First-principles data

Within BEEF-vdW, a neutral Co-on-Au antisite (Co_{Au}) in AuCo₂V₂ (P4/mbm) (30-atom cell, chemical potentials of the pure elements) (remark: doubtful: it includes the strain energy of another functional's geometry) is found to have a ΔEf of -0.1 eV. Within PET-OMAD-S (machine-learned potential), a neutral Si-on-C antisite (SiC) in CGeSiSn (I2₁2₁2₁) (32-atom cell, chemical potentials of the pure elements) is found to have a ΔEf of -0.2 eV.